First-principles data

[r2SCAN meta-GGA] α-Si₃N₄ in P31c, No. 159, Agᵢ defect (remark: the spin is unsure; a lower state may be missing; this charge state isn't settled): local magnetic moment on the Ag atom in charge state 0, within its PAW sphere = 0.31 μ_B, local magnetic moment on the Ag atom in charge state -4, within its PAW sphere = 0.11 μ_B
[r2SCAN meta-GGA] 4H-SiC, Ag_Si defect, on the 2b site with 4 C neighbours at a mean 1.89 Å (remark: the spin is unsure): local magnetic moment on the Ag atom in charge state -1, within its PAW sphere = 0.34 μ_B, local magnetic moment on the Ag atom in charge state -2, within its PAW sphere = 0.19 μ_B